Simulation summary

compound	system	functional	remark	harmonic wavenumber [cm-1]	harmonic wavenumber with D in place of H [cm-1]
otherwise H-passivated (110) surface of Si	band of the Si-Si stretch of SiH2 bonded to two Si (mixed with the Si-Si stretch of SiH3 bonded to Si; motion of the slab's own bonds; one mode per cell) at the reacting site after the step Si2H6(g) → Si2H5* + H* (at two bonded surface atoms (bare Si and bare Si)), 1.3 nm² cell	r²SCAN+rVV10	the product may have lower forms	487	466
alpha-cristobalite SiO2 (101) surface carrying 4.9 × 10¹⁴ single silanols/cm²	band of the rock of CH3 bonded to C (mixed with the C-C stretch of CH2 bonded to C and Si; skeletal bend at Si bonded to C, two Cl and O; the lower in wavenumber of 2 such; one mode per cell) at the reacting site after the step O-H* + Si(nPr)Cl3 → O-Si(nPr)Cl2* + HCl, 1.6 nm² cell	r²SCAN+rVV10	such values missed their lab check in r2SCAN+rVV10; the product may have lower forms	912	723